According to LDA, Cd2InSbO6 (R3) has a harmonic mean of the directional hole effective masses of 2.214 mₑ.

At the GGA-PBEsol level, Al6PAs5 (P3m1) shows a harmonic mean of the directional hole effective masses of 0.311 mₑ, a Voigt–Reuss–Hill shear modulus of 39.17 GPa, a Young's modulus (Voigt–Reuss–Hill average) of 99.97 GPa, an elastic stiffness c11 of 132.3 GPa and an elastic stiffness c12 of 52.09 GPa.